Simulation summary

Task: estimate the DFT-r2SCAN result for an In atom (bonded to 6 O; 3.98 Å from the defect) at an O vacancy holding one H (charge -1; as H on metal; the missing O was bonded to 2 In and 1 Ga; nearest metals In at 1.9 Å, Ga at 1.9 Å, In at 2.4 Å, Zn at 2.6 Å and Zn at 3.3 Å) in amorphous In-Ga-Zn-O (In:Ga:Zn = 2:1:3) (remark: such values missed their lab check, which had only other elements; a learned potential made the glass; it may ionize in a larger cell; metals trap two of the electrons, and in HSE06 such forms are almost never as stable as charge +1; the sign means little, as η is near 1).
Answer: QCC C_Q for In-115 -326 MHz and asymmetry parameter η of the electric field gradient tensor 0.98

Task: estimate the LAK on r2SCAN geometries result for an In atom (neighbours O at 2.10, 2.12, 2.15, 2.29 and 2.58 Å; H at 1.99 Å; nearest metal In at 3.25 Å; 1.99 Å from the defect) at interstitial H (charge -1; as H on metal; nearest metals In at 2.0 Å, In at 2.1 Å, In at 2.8 Å, In at 3.0 Å and Zn at 3.0 Å) in amorphous In-Zn-O with In:Zn = 2:1 (remark: such values missed their lab check, which had only other elements; a learned potential made the glass; usually not the lowest form at this charge; includes a lasting rearrangement of the glass).
Answer: QCC C_Q for In-115 234 MHz and asymmetry parameter η of the electric field gradient tensor 0.47

Q: What does HSE06 on r2SCAN geometries give for an In atom (bonded to 5 O; 3.51 Å from the defect) at interstitial H (charge +1; as a hydroxyl; nearest metals Zn at 2.5 Å, In at 2.6 Å, In at 2.6 Å, In at 3.0 Å and Zn at 3.2 Å) in amorphous In-Zn-O with In:Zn = 5:1 (remark: such values missed their lab check, which had only other elements; a learned potential made the glass)?
A: The QCC C_Q for In-115 is 122 MHz.

Q: What does HSE06 on r2SCAN geometries give for an In atom (bonded to 6 O; 2.54 Å from the defect) at interstitial H (charge +1; as a hydroxyl; nearest metals Zn at 2.2 Å, In at 2.5 Å, Zn at 2.5 Å, In at 2.5 Å and In at 2.6 Å) in amorphous In-Ga-Zn-O (In:Ga:Zn = 5:1:6) (remark: such values missed their lab check, which had only other elements; a learned potential made the glass)?
A: The QCC C_Q for In-115 is 161 MHz.

Task: estimate the DFT-r2SCAN result for an In atom (bonded to 5 O; 2.51 Å from the defect) at interstitial H (charge +1; as a hydroxyl; nearest metals In at 2.3 Å, In at 2.5 Å, In at 2.6 Å, Zn at 2.7 Å and In at 2.8 Å) in amorphous In-Ga-Zn oxide (In:Ga:Zn = 3:2:1) (remark: such values missed their lab check, which had only other elements; a learned potential made the glass).
Answer: QCC C_Q for In-115 -126 MHz and asymmetry parameter η of the electric field gradient tensor 0.65

Q: What does DFT-r2SCAN give for an In atom (bonded to 6 O; 2.61 Å from the defect) at interstitial H (charge +1; as a hydroxyl; nearest metals Ga at 2.4 Å, In at 2.6 Å, In at 2.7 Å, In at 2.9 Å and In at 3.1 Å) in amorphous In-Ga-O with In:Ga = 3:1 (remark: such values missed their lab check, which had only other elements; a learned potential made the glass)?
A: The QCC C_Q for In-115 is 71 MHz and the asymmetry parameter η of the electric field gradient tensor is 0.61.

Q: What does LAK on r2SCAN geometries give for an In atom (with a share of the trapped electrons; neighbours O at 2.16, 2.19, 2.22 and 2.28 Å; nearest metal In at 2.95 Å; 2.94 Å from the defect) at interstitial H (charge -1; as a hydroxyl; nearest metals In at 2.4 Å, In at 2.5 Å, In at 2.7 Å, In at 2.9 Å and Ga at 3.2 Å) in amorphous In-Ga-Zn oxide (In:Ga:Zn = 10:1:1) (remark: such values missed their lab check, which had only other elements; a learned potential made the glass; it may ionize in a larger cell; metals trap two of the electrons, and in HSE06 such forms are almost never as stable as charge +1; includes a lasting rearrangement of the glass; the sign means little, as η is near 1)?
A: The QCC C_Q for In-115 is -100 MHz and the asymmetry parameter η of the electric field gradient tensor is 0.99.

Q: What does LAK on r2SCAN geometries give for an In atom (bonded to 6 O at 2.06 to 2.38 Å) in amorphous In-Ga-O with In:Ga = 1:2 (defect-free, melt-quenched sample 6) (remark: such values missed their lab check, which had only other elements; a learned potential made the glass)?
A: The QCC C_Q for In-115 is -314 MHz.

Task: estimate the LAK on r2SCAN geometries result for an In atom (bonded to 5 O; to 6 O without the defect; 2.54 Å from the defect) at an O vacancy with one H 4.0 Å away (charge -1; as H on metal; the missing O was bonded to 2 In and 1 Ga; the metals nearest to the vacant site are Zn at 1.7 Å, In at 2.0 Å, In at 2.5 Å, Zn at 3.0 Å and Ga at 3.5 Å) in amorphous InGaZnO4 generated with a cooling rate of 270 K/ps (remark: such values missed their lab check, which had only other elements; a learned potential made the glass; it may ionize in a larger cell; metals trap two of the electrons, and in HSE06 such forms are almost never as stable as charge +1).
Answer: QCC C_Q for In-115 205 MHz

Q: What does LAK on r2SCAN geometries give for an In atom (bonded to 5 O at 2.09 to 2.26 Å) in amorphous In-Ga-Zn-O (In:Ga:Zn = 2:1:2) (defect-free, melt-quenched sample 7) (remark: such values missed their lab check, which had only other elements; a learned potential made the glass)?
A: The QCC C_Q for In-115 is 137 MHz.

Task: estimate the DFT-r2SCAN result for an In atom (bonded to 6 O; 3.96 Å from the defect) at an O vacancy holding one H (charge +1; as H on metal; the missing O was bonded to 2 In and 2 Zn; nearest metals Zn at 1.9 Å, In at 2.3 Å, Zn at 2.6 Å, In at 2.7 Å and Zn at 3.1 Å) in amorphous In-Zn-O with In:Zn = 1:2 (remark: such values missed their lab check, which had only other elements; a learned potential made the glass).
Answer: QCC C_Q for In-115 -160 MHz and asymmetry parameter η of the electric field gradient tensor 0.73

Task: estimate the HSE06 on r2SCAN geometries result for an In atom (bonded to 5 O; to 6 O without the defect; 2.87 Å from the defect) at interstitial H (charge -1; as a hydroxyl; nearest metals In at 2.6 Å, In at 2.6 Å, In at 2.6 Å, Ga at 2.8 Å and In at 2.9 Å) in amorphous In-Ga-O with In:Ga = 2:1 (remark: such values missed their lab check, which had only other elements; a learned potential made the glass; it may ionize in a larger cell; metals trap two of the electrons, and in HSE06 such forms are almost never as stable as charge +1).
Answer: QCC C_Q for In-115 253 MHz

Q: What does LAK on r2SCAN geometries give for an In atom (bonded to 5 O and 1 H; to 6 O without the defect; 2.03 Å from the defect) at an O vacancy holding two H (charge +2; as one H on metal and a hydroxyl; the missing O was bonded to 3 In and 1 Zn; nearest metals Zn at 1.8 Å, In at 2.2 Å, In at 2.3 Å, In at 2.8 Å and In at 3.0 Å) in amorphous In-Zn-O with In:Zn = 1:1 (remark: such values missed their lab check, which had only other elements; a learned potential made the glass)?
A: The QCC C_Q for In-115 is 227 MHz.

Q: What does LAK on r2SCAN geometries give for an In atom (with a share of the trapped electrons; neighbours O at 2.10, 2.14, 2.21 and 2.57 Å; nearest metal Ga at 2.67 Å; 1.56 Å from the defect) at an O vacancy with one H 2.0 Å away (charge -1; as H on metal; the missing O was bonded to 1 In and 2 Ga; the metals nearest to the vacant site are Ga at 1.5 Å, In at 1.6 Å, Ga at 2.3 Å, Ga at 3.3 Å and Zn at 3.6 Å) in amorphous In-Ga-Zn-O (In:Ga:Zn = 1:4:1) (remark: such values missed their lab check, which had only other elements; a learned potential made the glass; metals trap two of the electrons, and in HSE06 such forms are almost never as stable as charge +1)?
A: The QCC C_Q for In-115 is -306 MHz and the asymmetry parameter η of the electric field gradient tensor is 0.42.

Q: What does HSE06 on r2SCAN geometries give for an In atom (with a share of the trapped electrons; neighbours O at 2.16, 2.23, 2.24, 2.25 and 2.52 Å; nearest metal Zn at 2.75 Å; 2.0 Å from the defect) at an O vacancy (charge 0; the missing O was bonded to 3 In and 1 Zn; nearest metals Zn at 1.7 Å, In at 2.0 Å, In at 2.2 Å, In at 2.8 Å and Zn at 3.0 Å) in amorphous In-Ga-Zn-O (In:Ga:Zn = 5:1:3) (remark: such values missed their lab check, which had only other elements; a learned potential made the glass; it may ionize in a larger cell; the sign means little, as η is near 1)?
A: The QCC C_Q for In-115 is 180 MHz and the asymmetry parameter η of the electric field gradient tensor is 0.95.

Task: estimate the HSE06 on r2SCAN geometries result for an In atom (bonded to 6 O; 3.89 Å from the defect) at an O vacancy holding two H (charge 0; as two H on metals; the missing O was bonded to 2 In and 2 Zn; nearest metals In at 2.0 Å, Zn at 2.1 Å, Zn at 2.2 Å, In at 2.9 Å and Ga at 3.1 Å) in amorphous In-Ga-Zn-O (In:Ga:Zn = 1:1:4) (remark: such values missed their lab check, which had only other elements; a learned potential made the glass).
Answer: QCC C_Q for In-115 179 MHz

Task: estimate the LAK on r2SCAN geometries result for an In atom (bonded to 5 O; to 6 O without the defect; 1.93 Å from the defect) at an O vacancy with one H 2.6 Å away (charge -1; as H on metal; the missing O was bonded to 2 In and 1 Ga; the metals nearest to the vacant site are Ga at 1.6 Å, In at 1.9 Å, In at 2.0 Å, Ga at 3.6 Å and In at 3.7 Å) in amorphous In-Ga-O with In:Ga = 1:1 (remark: such values missed their lab check, which had only other elements; a learned potential made the glass; metals trap two of the electrons, and in HSE06 such forms are almost never as stable as charge +1).
Answer: QCC C_Q for In-115 -115 MHz

Q: What does r2SCAN with semicore states give for an In atom (bonded to 6 O at 2.09 to 2.37 Å) in amorphous In-Zn oxide (In:Zn = 1:3) (defect-free, quenched sample 6) (remark: such values missed their lab check, which had only other elements; a learned potential made the glass; the sign means little, as η is near 1)?
A: The QCC C_Q for In-115 is 255 MHz.

Task: estimate the LAK on r2SCAN geometries result for an In atom (bonded to 5 O at 2.07 to 2.26 Å) in amorphous In-Zn oxide (In:Zn = 1:5) (defect-free, quenched sample 6) (remark: such values missed their lab check, which had only other elements; a learned potential made the glass).
Answer: QCC C_Q for In-115 -154 MHz

Q: What does DFT-r2SCAN give for an In atom (bonded to 6 O; 3.74 Å from the defect) at an O vacancy (charge +2; the missing O was bonded to 3 In; nearest metals In at 2.1 Å, In at 2.2 Å, In at 2.4 Å, In at 2.8 Å and In at 3.3 Å) in amorphous In2O3 (remark: such values missed their lab check, which had only other elements; a learned potential made the glass; the sign means little, as η is near 1)?
A: The QCC C_Q for In-115 is 138 MHz and the asymmetry parameter η of the electric field gradient tensor is 0.94.

Q: What does DFT-r2SCAN give for an In atom (neighbours O at 2.04, 2.05, 2.07 and 2.14 Å; nearest metal Zn at 3.03 Å; 2.16 Å from the defect) at an O vacancy (charge +2; the missing O was bonded to 1 In, 1 Ga and 1 Zn; nearest metals In at 2.2 Å, Ga at 2.3 Å, Zn at 2.4 Å, Zn at 3.2 Å and Zn at 3.3 Å) in amorphous In-Ga-Zn oxide (In:Ga:Zn = 1:1:2) (remark: such values missed their lab check, which had only other elements; a learned potential made the glass)?
A: The QCC C_Q for In-115 is 350 MHz and the asymmetry parameter η of the electric field gradient tensor is 0.80.

Q: What does LAK on r2SCAN geometries give for an In atom (bonded to 5 O; 3.50 Å from the defect) at interstitial H (charge -1; as H on metal; nearest metals Ga at 1.9 Å, In at 1.9 Å, Ga at 3.0 Å, Ga at 3.2 Å and Ga at 3.3 Å) in amorphous In-Ga-Zn-O (In:Ga:Zn = 2:3:1) (remark: such values missed their lab check, which had only other elements; a learned potential made the glass; usually not the lowest form at this charge)?
A: The QCC C_Q for In-115 is -67 MHz.

Task: estimate the DFT-r2SCAN result for an In atom (bonded to 6 O; 3.32 Å from the defect) at an O vacancy with one H 4.1 Å away (charge -1; as H on metal; the missing O was bonded to 3 In and 1 Ga; the metals nearest to the vacant site are In at 1.6 Å, In at 1.7 Å, In at 2.5 Å, In at 3.3 Å and In at 3.4 Å) in amorphous In-Ga-Zn-O (In:Ga:Zn = 4:1:1) (remark: such values missed their lab check, which had only other elements; a learned potential made the glass; it may ionize in a larger cell; metals trap two of the electrons, and in HSE06 such forms are almost never as stable as charge +1).
Answer: QCC C_Q for In-115 274 MHz and asymmetry parameter η of the electric field gradient tensor 0.73

Q: What does LAK on r2SCAN geometries give for an In atom (bonded to 6 O; 3.62 Å from the defect) at interstitial H (charge -1; as H on metal; nearest metals In at 1.8 Å, In at 2.1 Å, In at 2.8 Å, Ga at 3.1 Å and In at 3.2 Å) in amorphous In-Ga-Zn oxide (In:Ga:Zn = 2:1:1) (remark: such values missed their lab check, which had only other elements; a learned potential made the glass; usually not the lowest form at this charge)?
A: The QCC C_Q for In-115 is 161 MHz.

Task: estimate the LAK on r2SCAN geometries result for an In atom (bonded to 5 O; 3.86 Å from the defect) at an O vacancy holding one H (charge -1; as H on metal; the missing O was bonded to 2 Ga and 1 Zn; nearest metals Ga at 1.6 Å, Zn at 1.7 Å, Ga at 1.9 Å, Ga at 2.9 Å and Zn at 3.4 Å) in amorphous In-Ga-Zn oxide (In:Ga:Zn = 1:3:2) (remark: such values missed their lab check, which had only other elements; a learned potential made the glass; it may ionize in a larger cell; metals trap two of the electrons, and in HSE06 such forms are almost never as stable as charge +1).
Answer: QCC C_Q for In-115 267 MHz